DFT results

AM05 predicts that Ti4Fe in I4/m has a volume of 14.9 Å³/atom. DFT (PBEsol) gives Cd3Sn3Se5Te in P3m1 a volume of 32.5 Å³/atom. PET-OMat-S (machine-learned potential) predicts that Li4GaBr5 in I4/m has a volume of 23.5 Å³/atom. DFT (PBEsol) predicts that Ti2W in I4/mmm (biaxial ε∥ = +1.5%, (001) plane) has a volume of 16.2 Å³/atom. HSE06 hybrid DFT predicts that PtMg2 in Fm-3m has a volume of 20.3 Å³/atom. DFT (PBEsol) gives ScRhH6 in R-3m a volume of 7.0 Å³/atom. r²SCAN+SOC gives La2NiZn in R3m a volume of 25.8 Å³/atom. PET-OMat-S (machine-learned potential) predicts that Nowotny–Juza LiZnAs (under 1.5 GPa pressure) has a volume of 17.2 Å³/atom.